Computed values

ScInSe3, sheet by HSE06 => conduction band minimum below the vacuum level 5.93 eV
WSSe, sheet, +0.75% uniaxial strain along the shortest lattice vector by WC (remark: doubtful) => conduction band minimum below the vacuum level 3.22 eV
Hf2S2SeTe, sheet by r²SCAN => conduction band minimum below the vacuum level 4.85 eV
GaAl2In3Se4Te2, sheet, +1.5% uniaxial strain along the shortest lattice vector by PBE+D4 => conduction band minimum below the vacuum level 4.09 eV